Calculated properties

## near-interface O vacancy in a-SiO₂/β-Ga₂O₃(2̄01), 1.3 Å into the amorphous SiO2 from interface 2, at a site bonded to 2 Si
DFT (r2SCAN) results
remark: one site in one model; shallow levels aren't counted
stable charge with the Fermi level at the VBM of β-Ga2O3: 2 e
stable charge with the Fermi level at the CBM of β-Ga2O3: 0.00 e

## interstitial O near the interface of amorphous Al2O3 on β-Ga2O3(-201), 0.7 Å into the β-Ga2O3 from interface 1, bonded to 3 Ga at charge +1, bonded to 3 Ga at charge -2
hybrid DFT (HSE06) results
remark: one site in one model; shallow levels aren't counted; the defect moves or rebonds away from this site; its depth differs with its charge
stable charge with the Fermi level at the VBM of β-Ga2O3: 1 e
stable charge with the Fermi level at the CBM of β-Ga2O3: -2 e